Q: What does SevenNet-l3i5 (machine-learned potential) give for rhombohedral FeRuCo₆Si₈ in R3?
A: The formation energy is -0.6 eV per atom.

Q: What does DFT-PBEsol give for rhombohedral Pb₆SnS₇ in R3̄ (-2% strain applied along the [112̄0] axis)?
A: The cell length c is 10.28 Å, the crystal density is 7.454 g cm⁻³, the average nearest-neighbor distance is 2.908 Å, the minimum first-shell distance around S is 2.880 Å, the distance from S to its farthest first-shell neighbor is 2.974 Å and the ⟨ε⊥⟩ is 0.703 %.

Task: estimate the DFT (LDA) result for rhombohedral PbHgZn₃S₅ in R3m.
Answer: computed Eg^dir 0.921 eV

Q: What does LDA (VWN) give for tetragonal Mg₂ZrTiO₆ in P4/mmm?
A: The electron effective mass m* is 0.27 m_e.

Task: estimate the GFN1-xTB (tight binding) result for Ga5AlP6 in Cm (+2% biaxial strain in the (001) plane).
Answer: atomic volume 23 Å³ per atom

Task: estimate the PBE0@PBE result for rhombohedral LiBiO₃ in R3̄c.
Answer: computed Eg^dir 2.526 eV
As measured, LiBiO3 (Pccn) has an optical gap of 1.8 eV (diffuse reflectance).

Task: estimate the DFT-PBEsol result for Pd2Ru2GeSi in P-6m2.
Answer: frequency of the lowest Γ-point optical mode (negative values denote imaginary frequencies) -62.34 cm⁻¹

Task: estimate the PBE0@PBE result for an isolated sheet of GaS (lattice fixed to that of GaSe).
Answer: IP 6.9 eV

Q: What does DFT-r2SCAN give for Cu2GeSe3 in Cm (remark: doubtful: it includes the strain energy of another functional's geometry)?
A: The energy relative to the Cc ordering is 65.45 meV/atom.

Q: What does MACE-MPA-0 (machine-learned potential) give for rhombohedral In₃GaP₄ in R3m?
A: The formation energy is -0.3 eV per atom.

Task: estimate the DFT-PBE result for orthorhombic La₂Os₂Co in Cmce.
Answer: formation energy -0.1 eV per atom

Task: estimate the DFT-PBEsol result for monoclinic Sc₅InN₆ in C2/m (+3% isotropic strain within the (001) plane).
Answer: directional harmonic mean hole mass ⟨1/mh*⟩⁻¹ 0.543 m_e and mean in-plane stress (negative in compression) 10.47 GPa